Simulation summary

* H-terminated Ge(111) (one H per surface Ge atom), etch step (*Ge)SiI3 + HF(g) → *GeH + SiI3F(g) (HF breaking the last Si-Ge back bond), cell area 1.25 nm²: HSE06-D3(BJ)//r²SCAN+rVV10 with a ωB97M-V cluster correction (remark: r2SCAN+rVV10 missed its lab check on barriers; a lower path may exist) E(TS) − E(adsorbed reactants) 2.19 eV, TS energy relative to isolated reactants 2.00 eV, activation energy of the reverse reaction starting from the adsorbed products 2.87 eV
* amorphous SiO2 with 4.1 OH per nm², reaction O-SiMe2(NMe2)* + H2O → O-SiMe2(OH)* + HNMe2 (co-reactant's ligand exchange; following O-H* + SiMe2(NMe2)2 → O-SiMe2(NMe2)* + HNMe2; the grafted Si is bonded to one O of the surface), 1.45 nm² cell: ωB97M-V//r²SCAN+rVV10 with a CCSD(T) cluster correction (remark: r2SCAN+rVV10 missed its lab check on barriers; a higher saddle may lie on the way; one patch of a glass that a learned potential made; the saddle covers only a later part of the step) highest minimum-to-saddle barrier 0.69 eV, ETS relative to separated reactants 0.18 eV
* hydrogen-passivated Si(100)-2×1 surface with one H bonded to each dimer Si atom, reaction Si-H* + SiH3Me → Si-SiH2Me* + H2 (ligand exchange on a hydrogen-ended surface), cell area 1.18 nm²: RPBE//r²SCAN+rVV10 (remark: not checked against measurements; a lower path may exist) E(TS) − E(adsorbed reactants) 2.64 eV, TS energy relative to isolated reactants 2.81 eV, maximum rise in energy from any state to a later one on the full reaction and desorption profile 2.81 eV
* (0001) surface of β-Si3N4 covered with NH2 (6.0 nm⁻²) and NH (6.0 nm⁻²), reaction Ta-N-H* + TiCl4 → Ta-N-TiCl3* + HCl (next cycle's ligand exchange; following N-H* + TaCl5 → N-TaCl4* + HCl and then N-TaCl4* + NH3 → N-TaCl3(NH2)* + HCl and then N-TaCl3(NH2)* + NH3 → N-TaCl2(NH2)2* + HCl and then N-TaCl2(NH2)2* + NH3 → N-TaCl(NH2)3* + HCl and then N-TaCl(NH2)3* + NH3 → N-Ta(NH2)4* + HCl; the grafted Ta is bonded to one NH of the surface), cell area 1.50 nm²: HSE06-D3(BJ)//r²SCAN+rVV10 with a ωB97M-V cluster correction (remark: r2SCAN+rVV10 missed its lab check on barriers; a higher saddle may lie on the way; the saddle covers only a later part of the step) ΔE‡ from the start of the reaction path 1.49 eV, TS energy relative to isolated reactants -0.85 eV, maximum rise in energy from any state to a later one on the full reaction and desorption profile 1.62 eV
* Si0.5Ge0.5(100)-(2×1), with one Cl on each dimer atom, etch step (*Si)GeCl3 + Cl(g) → *Si• + GeCl4(g) (Cl• breaking the last Ge-Si back bond, from the Ge side; once the site has reacted with 2 Cl2), at a site where one Ge atom starts bonded to Cl at 2.17, Cl at 2.18, Cl at 2.19, Si at 2.53 Å, 1.22 nm² cell: HSE06-D3(BJ)//r²SCAN+rVV10 with a ωB97M-V cluster correction (remark: r2SCAN+rVV10 missed its lab check on barriers; a lower path may exist; includes the strain of a crowded layer; one random arrangement of the alloy; semilocal DFT tends to lower or remove radicals' barriers) forward activation barrier starting from the adsorbed reactant 0.56 eV, activation energy of the reverse reaction, measured from the adsorbed products 4.27 eV, effective activation energy Ea,eff (largest uphill climb from any state to a later one, desorption included) 0.56 eV
* hydroxylated α-Al2O3(0001), with 15.3 bridging OH per nm², reaction O-H* + FeCp2 → O-Fe(C5H5)* + CpH (first ligand exchange), 1.37 nm² cell: HSE06-D3(BJ)//r²SCAN+rVV10 (remark: r2SCAN+rVV10 missed its lab check on barriers; a spin crossing wasn't calculated; its electronic state is in doubt) surface reaction barrier from the adsorbed reactant, E_act 3.17 eV, ETS relative to separated reactants 2.33 eV, reverse reaction barrier relative to the adsorbed product state 1.67 eV, maximum uphill energy along the full pathway through desorption, from any state to any later one 3.17 eV